Computed values

TM run on thortveitite-type indium digermanate (space group #12), substitutional silver impurity at the indium site (Ag_In), site fraction 1/6 (remark: doubtful: it includes the strain energy of another functional's geometry) finished: substitution energy = 5.40 eV
PBEsol run on BaAu3Si (space group #146), neutral silicon monovacancy (V_Si), 35-atom host supercell, chemical potentials taken from the elemental phases (remark: doubtful) finished: formation energy = 1.72 eV
PBEsol run on RbKZn2P2 (space group P-3m1) (remark: without LO-TO splitting) finished: highest zone-center phonon frequency = 323 cm-1
PBEsol run on WPt9In2 (space group #123), substitutional zinc impurity at the platinum site (Zn_Pt) (site 1 of 4), 11.1% Zn substitution finished: density of states within about 0.4 eV of the Fermi level = 0.655 states/eV per atom
PBEsol run on HfTiNi2 (space group P21/m), (100) surface, 14.2 Å film finished: surface energy = 1.90 J/m2
PBEsol run on GaAl3P2Sb2 (space group #8), substitutional tin impurity at the antimony site (Sn_Sb) (site 2 of 2), site fraction 1/12 finished: calculated gap between filled and empty levels = 0.000 eV
GW (G₀W₀@r²SCAN) run on Na2ZrGe2O7 (space group #2) finished: calculated widest gap near the Fermi level = 6.245 eV, calculated gap between filled and empty levels = 6.245 eV
PBEsol run on NbVCo2 (space group #123), substitutional iron impurity at the cobalt site (Fe_Co), site fraction 1/16 (remark: doubtful) finished: substitution energy = -0.16 eV
PBEsol run on Sn7Ge3Si4 (space group #1), neutral germanium monovacancy (V_Ge) (site 1 of 3), 42 atoms per supercell finished: largest shift of a host atom = 1.919 Å
HSE12 run on Ti2Sn3SSe9 (space group #1), neutral sulfur-on-selenium antisite (S_Se) (site 8 of 9), 30 atoms per supercell finished: density of states within about 0.4 eV of the Fermi level = 0.124 states/eV per atom
HSE06 run on Zn2TiO4 (space group P4322), Si substituting for Zn (6-fold site), 1 in 8 (remark: doubtful: it includes the strain energy of another functional's geometry) finished: substitution energy = -1.32 eV
r2SCAN run on Y5CS5(100) surface (space group #12), slab thickness = 17.2 Å finished: density of states within about 0.2 eV of the Fermi level = 0.243 states/eV per atom
r2SCAN run on AgCuFe2O4 (space group #187), neutral oxygen monovacancy (V_O) (3-fold site), 32 atoms per supercell (remark: doubtful: the result may have an error that comes from the set-up or the analysis) finished: mean outward shift of the defect site's first shell of neighbours = 0.013 Å
r²SCAN+D3(BJ) run on tetragonal Cu2ZnSnSe4 (space group I-42m, #121), substitutional Re on the Sn site, 1 in 5 finished: net spin moment of the cell = 1.094 μB, largest spin moment on one atom = 0.601 μB
HSE06 run on Heusler MnCo2Si (space group Fm-3m), W substituting for Mn, 1 in 8 (remark: doubtful: it includes the strain energy of another functional's geometry) finished: substitution energy = -0.04 eV
r2SCAN run on Ba3In2Sn3 (space group P21/m), Bi substituting for Sn (9-fold site), 1 in 12 finished: substitution energy = -0.31 eV